Computed values

Mn$_{3}$SnGe$_{2}$ (P6/mmm); rMGGAC; average DOS within approximately ±0.2 eV of the Fermi level: 0.488 states/eV per atom; spin polarization near E$_{F}$: -23.18 %; max. atomic spin moment m$_{s}$: 2.637 μ_B
Ta$_{4}$C$_{3}$P (R-3m); r²SCAN+SOC; average DOS within approximately ±0.2 eV of the Fermi level: 0.370 states/eV per atom